Calculated properties

the YZrRu2(103) surface [P4/mmm] was studied in r2SCAN+rVV10, where its vacuum work function equals 3.54 eV.

Within r2SCAN, the CoSn(10-10) surface [P63/mmc] is found to have a vacuum work function of 4.39 eV.

the Lu3Cu3Ga8(100) surface [Immm] was studied in r2SCAN, where its vacuum work function equals 4.27 eV.

Within r2SCAN, the (112) surface of Pd8CuAu2 [C2/m] is found to have a vacuum work function of 5.22 eV.